DFT results

V$_{\mathrm{Rh}}^{0}$ in Ta$_4$Rh$_3$ (P6/mmm) (Rh-rich case, periodic cell with 28 atoms) was studied in MACE-MPA-0 (machine-learned potential), where its defect formation enthalpy ΔH$_f$ equals 2.71 eV.

Within GGA-PBEsol, Fe$_{\mathrm{Mo}}$ in Ta$_2$MoPd (P4/mmm) (1 of 8 replaced) is found to have a DOS near E$_F$ (about ±0.4 eV) of 0.841 states/eV per atom, a DOS spin polarization near E$_F$ of 3.93 %, a M$_{tot}$ per cell of 1.314 μB and a maximum spin magnetic moment on a single atom of 1.508 μB.

A thin film exposing the (100) face of gadolinium orthovanadate (thickness ≈ 7 Å, Se substituted for the outermost O) was studied in GGA-PBEsol, where its maximum spin magnetic moment on a single atom equals 6.851 μB.

Within BEEF-vdW, Ag$_{\mathrm{Pd}}$ in Pd$_2$Cu$_{13}$ (P-1) (1 of 4 replaced) is found to have a DOS near E$_F$ (about ±0.4 eV) of 0.302 states/eV per atom.

Co$_4$Pd (R-3m) was studied in PBEsol+DMFT, where its maximum long-time d-shell magnetic moment in the paramagnetic phase equals 1.200 μB, its largest unscreened (instantaneous) d-shell local moment equals 1.754 μB and its m*/m$_{band}$ equals 2.879.

Within HSE, MnPdPtO$_6$ (P312) is found to have a maximum spin magnetic moment on a single atom of 2.726 μB.

Within r²SCAN, Ar$_{\mathrm{i}}^{0}$ in BaZnGa$_2$Al (I-4m2) (supercell of 25 atoms) is found to have a largest displacement magnitude among host-lattice atoms of 0.910 Å.

Bi$_{\mathrm{Se}}$ (site 6 of 7) in ordered W$_{0.75}$Mo$_{0.25}$S$_{0.25}$Se$_{1.75}$ (Pm) (1 of 14 replaced) was studied in HSE (remark: doubtful: it includes the strain energy of another functional's geometry), where its ΔE$_{sub}$ equals 2.41 eV.

Within GGA-PBEsol, Hf2CuGa (Fm-3m) is found to have a ΔH$_f$ of -0.30 eV/atom.

Within PBEsol+SOC, Zr$_2$VCoCu$_2$ (C2/m) is found to have a DOS near E$_F$ (about ±0.4 eV) of 1.117 states/eV per atom.

HfZr$_2$AlC (Cmc2$_1$) was studied in PET-OMat-S (machine-learned potential), where its S-wave velocity of the polycrystalline material equals 3.265 km/s and its Debye temperature from elastic constants equals 412.7 K.

In3N2As (Cm) was studied in HSE, where its DOS near E$_F$ (about ±0.4 eV) equals 0.054 states/eV per atom.